{"formula": "cobalt at the (10-13)[1-210] symmetric tilt grain boundary in hcp ruthenium", "case": "1 solute atom per 0.67 nm²", "xc": "RPBE", "remark": "the same calculation in r2SCAN missed its lab check", "E_seg at the most favorable segregation site, relative to a substitutional site in bulk Ru (negative if bound) [eV]": -0.26}